* amorphous Si2N2O, reaction Si-N + H2 → Si-H + H-N of one molecule with one Si-N bond, at one 1.88 Å bond picked for a low transition state and for a low product, with the attacked Si bonded to 4 N, and the leaving N to 3 Si at angles of 89° and 156° to the bond, in the product: r²SCAN+rVV10 (remark: a learned potential made the glass) distance from the attacked Si to the leaving N 2.92 Å, distance from the attacked Si to the molecule's attacking H 1.47 Å, distance from the molecule's attacking H to the transferred H 1.43 Å, distance from the leaving N to the transferred H 1.03 Å